PBE0-D3(BJ) predicts that the gas-phase reaction Ta(OEt)5 + SiH4 → TaH(OEt)4 + SiH3(OEt) (remark: not checked against measurements) has a ΔH_298K for the reaction of 48.1 kJ mol⁻¹ and a reaction entropy at a temperature of 298 K and a pressure of 1 bar of 39 J/(mol K).

ωB97M-V//PBE0-D3(BJ) gives the gas-phase reaction VOCl3 + HF → VOFCl2 + HCl (remark: not checked against measurements) a ΔH_298K for the reaction of -13.9 kJ mol⁻¹, a ΔG_rxn at 298 K and 1 bar of -17 kJ mol⁻¹, a ΔG_rxn at 500 K and 1 bar of -20 kJ mol⁻¹ and a ΔG_rxn at 700 K and 1 bar of -22 kJ mol⁻¹.

CCSD(T)//ωB97X-D3(BJ) predicts that the exchange reaction IrCl₃(g) + AlH₃(g) → IrHCl₂(g) + AlH₂Cl(g) (remark: not checked against measurements; a large T1 diagnostic; strong spin-orbit coupling is left out) has a 298 K reaction enthalpy of -187.1 kJ mol⁻¹.

PW6B95-D3(BJ)//ωB97X-D3(BJ) predicts that the exchange reaction TiBr₄(g) + Al(CH₃)₃(g) → Ti(CH₃)Br₃(g) + Al(CH₃)₂Br(g) (remark: not checked against measurements) has a 298 K reaction enthalpy of -11.1 kJ mol⁻¹.

PBE0-D3(BJ)//ωB97X-D3(BJ) predicts that the exchange reaction MoO₂I₂(g) + Al(CH₃)₂Cl(g) → MoO₂ClI(g) + Al(CH₃)₂I(g) (remark: not checked against measurements) has a 298 K reaction enthalpy of 13.0 kJ mol⁻¹.

r2SCAN-D4//PBE0-D3(BJ) gives the gas-phase reaction SiMe3(NMe2) + NH3 → SiMe3(NH2) + HNMe2 (remark: not checked against measurements) a ΔH_298K for the reaction of 0.0 kJ mol⁻¹.

r2SCAN-D4//ωB97X-D3(BJ) predicts that the gas-phase ligand exchange Ni(acac)2 + BH3 → NiH(acac) + BH2OC(CH3)(CHC(CH3)(O)) (acac: acetylacetonate) (remark: not checked against measurements; a ground state's spin is unsure) has a 298 K reaction enthalpy of -6.0 kJ mol⁻¹.

PBE0-D3(BJ)//ωB97X-D3(BJ) gives the gas-phase reaction Ru(chd)(CO)2 + Si(OH)(OSiH3)3 → RuH(OSi(OSiH3)3)(chd)(CO)2 (second reactant: a molecular model of a lone silanol; surface modeled: silica; chd: 1,3-cyclohexadiene) (remark: not checked against measurements; the path may end in a higher isomer of the product) a 298 K reaction enthalpy of -29.9 kJ mol⁻¹.

r2SCAN-D4//PBE0-D3(BJ) gives the gas-phase reaction Ta(NtBu)(NEt2)3 → Ta(NtBu)H(NEt2)2 + EtN=CHMe (remark: not checked against measurements) a ΔH_298K for the reaction of 163.8 kJ mol⁻¹.

r2SCAN-D4//ωB97X-D3(BJ) predicts that the gas-phase reaction SiCl(CH3)3 + Si(OCH3)(OSiH3)3 → Si(CH3)3(OSi(OSiH3)3) + CH3Cl (second reactant: a molecular model of a methoxy group; surface modeled: silica) (remark: not checked against measurements) has a 298 K reaction enthalpy of -41.8 kJ mol⁻¹.

r2SCAN-D4//PBE0-D3(BJ) gives the gas-phase reaction Sn(NEt2)4 + H2O → Sn(NEt2)3(OH) + HNEt2 (remark: not checked against measurements) a ΔH_298K for the reaction of -42.3 kJ mol⁻¹.

PBE0-D3(BJ) predicts that the gas-phase reaction CH2CCHC(CH2)OH → CH2CCHC(CH2)O + H (remark: not checked against measurements) has a ΔH_298K of reaction of 339.9 kJ mol⁻¹ and an entropy change on reaction at a temperature of 298 K and a pressure of 1 bar of 121 J/(mol K).

r2SCAN-D4//PBE0-D3(BJ) gives the gas-phase reaction SeH(SiMe3) → Se + SiHMe3 (remark: not checked against measurements) a ΔH_298K for the reaction of 274.0 kJ mol⁻¹.

optB88-vdW//PBE0-D3(BJ) predicts that the gas-phase reaction WOF4 → WF4 + O (remark: not checked against measurements) has a ΔH_298K of reaction of 733.2 kJ mol⁻¹.

ωB97M-V//PBE0-D3(BJ) gives the gas-phase reaction SnMe3(NHMe) → SnHMe3 + HN=CH2 (remark: not checked against measurements) a ΔH_298K for the reaction of 102.6 kJ mol⁻¹, a ΔG_rxn at 298 K and 1 bar of 60 kJ mol⁻¹, a ΔG_rxn at 500 K and 1 bar of 30 kJ mol⁻¹ and a ΔG_rxn at 700 K and 1 bar of 0.0 kJ mol⁻¹.

r2SCAN-D4//PBE0-D3(BJ) gives the gas-phase reaction AlH2(SiH3) → AlH + SiH4 (remark: not checked against measurements) a ΔH_298K for the reaction of 134.5 kJ mol⁻¹.

PBE0-D3(BJ) gives the gas-phase reaction ZrCl3(NHiPr) → ZrHCl3 + HN=CMe2 (remark: not checked against measurements) a ΔH_298K for the reaction of 222.8 kJ mol⁻¹ and a reaction entropy at a temperature of 298 K and a pressure of 1 bar of 174 J/(mol K).

ωB97M-V//ωB97X-D3(BJ) predicts that the gas-phase oxidative addition WCp2 + Si2H6 → W(SiH3)2Cp2 (remark: this method missed its lab check on transition metals' reaction enthalpies; strong spin-orbit coupling is left out) has a 298 K reaction enthalpy of -224.9 kJ mol⁻¹, a ΔG of reaction at 100 °C and 1 bar of -151.5 kJ mol⁻¹, a ΔG of reaction at 200 °C and 1 bar of -132.0 kJ mol⁻¹, a ΔG of reaction at 300 °C and 1 bar of -112.8 kJ mol⁻¹ and a ΔG of reaction at 400 °C and 1 bar of -93.6 kJ mol⁻¹.

ωB97M-V//PBE0-D3(BJ) predicts that the gas-phase reaction Ru(CH2CHCH2)2(cod) → Ru(cyclo[CH2CH2CHCHCH2CHCHCH])(CH2CHCH2) + CH3CHCH2 (cod: 1,5-cyclooctadiene) (remark: not checked against measurements) has a ΔH_298K of reaction of 120.2 kJ mol⁻¹.

PBE0-D3(BJ) predicts that the gas-phase reaction MoCp(CO)2(NO) → MoCp(CO)(NO) + CO (remark: the same calculation in ωB97M-V missed its lab check; a ground state's spin is unsure) has a ΔH_298K of reaction of 229.5 kJ mol⁻¹ and an entropy change on reaction at a temperature of 298 K and a pressure of 1 bar of 158 J/(mol K).

ωB97M-V//PBE0-D3(BJ) gives the gas-phase reaction AlH2(SiMe3) → AlH + SiHMe3 (remark: not checked against measurements) a ΔH_298K for the reaction of 84.7 kJ mol⁻¹, a ΔG_rxn at 298 K and 1 bar of 51 kJ mol⁻¹, a ΔG_rxn at 500 K and 1 bar of 28 kJ mol⁻¹ and a ΔG_rxn at 700 K and 1 bar of 4 kJ mol⁻¹.

optB88-vdW//PBE0-D3(BJ) gives the gas-phase reaction W(CH3)6 → W(CH2)(CH3)4 + CH4 (remark: not checked against measurements; a species has a lower, rearranged form) a ΔH_298K of reaction of -9.4 kJ mol⁻¹.

PW6B95-D3(BJ)//ωB97X-D3(BJ) gives the exchange reaction RuF₅(g) + AlH(CH₃)₂(g) → RuHF₄(g) + Al(CH₃)₂F(g) (remark: not checked against measurements) a 298 K reaction enthalpy of -282.2 kJ mol⁻¹.

ωB97M-V//PBE0-D3(BJ) predicts that the gas-phase reaction CuO → Cu + O (remark: not checked against measurements) has a ΔH_298K of reaction of 283.5 kJ mol⁻¹.